B3LYP-D3(BJ) energies with OrbMol vibrations in transition-state theory and a hole-coating simulation gives SiMe2Cl2, 100 °C a log10 of the fractional coverage of the slower surface of -5.91.